## In7Te10 [R32]
OFR2 results
remark: doubtful: it includes the strain energy of another functional's geometry
E_f: -0.38 eV/atom

## Ti3Ru2 [P4/mmm], (101) surface plane, d_slab = 6.0 Å
HSE06 results
workfunction: 3.72 eV

## Ag2HgGeSe2Te2 [C2]
HSE06 results
calculated maximum gap around the Fermi energy: 0.445 eV
calculated electronic gap between occupied and empty levels: 0.445 eV

## W4MoS7Se3 [Cm], 2D form, 1-layer slab
PET-OMat-S+D3(BJ) (machine-learned potential) results
E_f: -0.75 eV/atom

## Cs2WSBr5 [I4mm], N_S, on 1 of 4 sublattice sites
r2SCAN results
a: 7.500 Å
lattice constant c: 10.99 Å
average distance from the dopant site to its nearest neighbor: 1.678 Å
atomic volume change ΔΩ/Ω0: -0.146 %

## MgMn2SnO6 [R3]
AK13 results
calculated maximum gap around the Fermi energy: 0.830 eV
calculated electronic gap between occupied and empty levels: 0.447 eV

## VPtGa [I4mm], (100) surface plane, d_slab = 9.7 Å
PET-OMat-S (machine-learned potential) results
surface energy per unit area: 1.91 J/m²

## zircon gadolinium vanadate, Bi_V, on 1 of 6 sublattice sites
r2SCAN results
total spin moment ms of the cell: 42 μB
highest spin moment of any atom: 6.941 μB

## Pd5Zn6 [C2/m]
r2SCAN results
a: 7.251 Å
b lattice parameter: 12.86 Å
lattice constant c: 4.297 Å
density ρ: 9.505 g/cm^3
average nearest-neighbour interatomic distance: 2.579 Å
lattice angle β of the conventional cell: 126.3 deg

## FeCo5 [P4/mmm]
PET-OMat-S (machine-learned potential) results
cell volume per atom: 11.0 Å³ per atom

## Pb4SnS5 [C2/m], (010) surface plane, d_slab = 6.2 Å
LDA results
remark: doubtful
workfunction: 4.15 eV

## Sc4RuCu [P4/mmm]
r2SCAN results
density of states within about 0.4 eV of the Fermi energy: 0.845 states/eV per atom